Simulation summary

At the LDA level, rhombohedral AlInO3 in R3c, #161 shows a computed minimum direct band gap of 2.602 eV.

According to LDA, orthorhombic ordered In0.25Al0.75As in Amm2, #38 has a computed minimum direct band gap of 1.033 eV.

At the HSE06 level, orthorhombic ordered Zr0.25Ti0.75O2 in Pmmm, #47 shows a computed minimum direct band gap of 3.301 eV.

At the PBEsol0 level, orthorhombic ordered W0.25Mo0.75Se2 in Pmm2, #25 (shear strain of +1.2% between the [100] and [010] directions) shows a computed minimum direct band gap of 2.211 eV.